Computed values

mBEEF run on VP2O6F2 [No. 147] finished: density of states within about 0.4 eV of the Fermi energy = 0.221 states/eV per atom, spin polarization P close to the Fermi level = 100 %, largest local magnetic moment (spin contribution) = 1.124 μ_B
HSE06 run on Au2GaSe3 [Cc] finished: density of states within about 0.4 eV of the Fermi energy = 0.340 states/eV per atom
rev-vdW-DF2 run on Ru3PtNi2 [Pmma], on the lattice of Fe3PtNi2 finished: density of states within about 0.4 eV of the Fermi energy = 1.282 states/eV per atom
PBEsol run on NiCo3Ru2 [No. 6] finished: density of states within about 0.4 eV of the Fermi energy = 1.285 states/eV per atom, spin polarization P close to the Fermi level = -11.49 %, largest local magnetic moment (spin contribution) = 1.619 μ_B
PBEsol run on Pd4Hf3Si4 [No. 71], constrained to the Nb3Pd4Si4 lattice (remark: doubtful: the average over energy may be far from the value at the Fermi level itself, and can even change the other way) finished: density of states within about 0.4 eV of the Fermi energy = 0.324 states/eV per atom
HISS run on CoMnV6 [No. 65], +1.5% equibiaxial strain in (010) (remark: doubtful: the run may have ended in a false, metastable or unconverged electronic or spin state) finished: density of states within about 0.4 eV of the Fermi energy = 0.690 states/eV per atom
HSE06+D3(BJ) run on ZrNb2ReS8 [P3m1] finished: density of states within about 0.4 eV of the Fermi energy = 0.404 states/eV per atom
vdW-DF-C09 run on Ni3CoHf4Si4 [No. 25] finished: density of states within about 0.4 eV of the Fermi energy = 0.517 states/eV per atom
LDA run on Al5NiCoTi4 [No. 6], -2% equibiaxial strain in (010) finished: density of states within about 0.4 eV of the Fermi energy = 0.609 states/eV per atom
EV93 run on Pd5Pt6Si [No. 65] finished: density of states within about 0.4 eV of the Fermi energy = 1.101 states/eV per atom
PBEsol run on GaCaP2O8 [No. 12] finished: density of states within about 0.4 eV of the Fermi energy = 0.566 states/eV per atom
rSCAN run on ordered ZrS0.5Se1.25Te0.25 [No. 156], -1.5% equibiaxial strain in (0001) finished: density of states within about 0.4 eV of the Fermi energy = 0.186 states/eV per atom
r²SCAN run on Nb10Mo [C2/m], at 2 GPa finished: density of states within about 0.4 eV of the Fermi energy = 1.240 states/eV per atom
rev-vdW-DF2 run on P2SeS2O2 [C2/c] finished: density of states within about 0.4 eV of the Fermi energy = 0.244 states/eV per atom
r²SCAN run on ordered Y2SiSe0.5S0.5 [No. 160] finished: density of states within about 0.4 eV of the Fermi energy = 0.328 states/eV per atom
PBEsol run on YNi4B [P6/mmm], at 5 GPa finished: density of states within about 0.4 eV of the Fermi energy = 0.560 states/eV per atom